Computed values

formula  space group  functional  result
Ac3Ge  P63/mmc  PBEsol  calculated band-gap energy 0.00 eV
Sn<sub>2</sub>ZnS<sub>3</sub>  P3m1  PBE  calculated density 3.689 g/cm³; avg. NN distance r<sub>NN</sub> 2.524 Å; cell parameter a 3.845 Å; unit-cell parameter c 14.03 Å; ⟨d⟩ from the Sn site to its 4 NNs 2.949 Å